DFT results

Task: estimate the r2SCAN+D3(BJ) result for Nb2MoWSe8 in Pm, No. 6.
Answer: formation energy -0.82 eV/atom

Q: What does LAK give for Li3NbO4 in I-43m, No. 217 (remark: doubtful: it includes the strain energy of another functional's geometry)?
A: The formation energy is -2.60 eV/atom.

Q: What does DFT (PBEsol) give for HfTiCrIr in I4/mmm, No. 139?
A: The formation energy is -0.45 eV/atom.

Q: What does PET-MAD-S 1.6 (machine-learned potential) give for Tl2HgBr4 in C2/m, No. 12?
A: The formation energy is -0.92 eV/atom.

Task: estimate the r2SCAN meta-GGA result for Cu3AlGa2Te6 in P31m, No. 157.
Answer: formation energy -0.29 eV/atom

Q: What does SevenNet-0 (machine-learned potential) give for Ir3Cu in P4/mmm, No. 123?
A: The formation energy is 0.10 eV/atom.

Task: estimate the r2SCAN meta-GGA result for NbVMo3 in Cmcm.
Answer: formation energy -0.11 eV/atom

Task: estimate the TPSS result for Rb2CuAuI2Br4 in Fmmm, No. 69 (remark: doubtful: it includes the strain energy of another functional's geometry).
Answer: formation energy -0.87 eV/atom